## sphalerite-type AlN with Ca and V occupying 33.3% and 16.7% of the cation sublattice, respectively, stress-free, one quasi-random Al24Ca16V8N48 cell
LDA results
remark: not checked against measurements
a lattice parameter: 4.610 Å

## SiBr$_2$I adsorbed on the Si-terminated (112) surface of tetragonal MoSi$_2$
optB88-vdW//rev-vdW-DF2 results
remark: the same calculation in rev-vdW-DF2 missed its lab check
E$_f$ (vs. HBr(g), SiH$_4$(g), HI(g), H$_2$(g)): -3.73 eV